First-principles data

| compound | case | theory | remark | core-level Ti 2p3/2 binding-energy shift (relative to the substrate's own line) [eV] | initial-state part of the Ti 2p3/2 shift (relative to the substrate's own line) [eV] | final-state (screening) part of the Ti 2p3/2 shift (relative to the substrate's own line) [eV] |
|---|---|---|---|---|---|---|
| clean TiN(100) surface | surface Ti atom (bonded to H and 5 N; 0.1 Å above the adsorbate-free surface's top heavy atom) beside reacted EtCOOH (split into C3H5O2 (on Ti) and H (on Ti)), surface coverage 0.86 nm⁻² | r²SCAN ΔSCF on r²SCAN+rVV10 geometries | its lab check passed, but had no case like this; other products may be lower | 0.30 | 0.22 | 0.08 |
| pristine (001) facet of C54-type TiSi2 | surface Ti atom (bonded to 8 Si, and to F of the adsorbate; 0.1 Å above the adsorbate-free surface's top heavy atom; one of 4 alike) beside reacted MoF6 (split into F4Mo (on Si and Ti) and 2 × F (on Ti)), surface coverage 0.64 nm⁻² | r²SCAN ΔSCF on r²SCAN+rVV10 geometries | its lab check passed, but had no case like this; the thin slab distorts; the surface is metastable, as it has a lower form; other products may be lower | 0.94 | 1.25 | -0.31 |